compound & symmetry & system & functional & result \\
\hline
Lu4ScAl5 & P4/mmm & - & r2SCAN & average DOS within approximately ±0.2 eV of the Fermi level 0.382 states/eV per atom \\
MoOBr₂ & C2/m & +2.4% biaxial strain in the (100) plane & r²SCAN+rVV10 & calculated band gap Eg 0.00 eV \\
RhCuSn₃ & I4mm & - & r2SCAN & average DOS within approximately ±0.2 eV of the Fermi level 0.545 states/eV per atom \\
KHBr2 & I4/mcm & +4.5% shear strain between [001] and [100] & evGW0@r²SCAN & calculated band gap Eg 7.28 eV \\